* ZrTiSiGe (P21/m), (100)-oriented surface, film 9.7 angstroms in thickness: DFT-PBE density of states within about 0.2 eV of the Fermi level 0.855 states/eV per atom
* rock-salt CdTe (Fm-3m), (110) surface, 10.7 Å film: DFT (LDA) density of states within about 0.2 eV of the Fermi level 0.415 states/eV per atom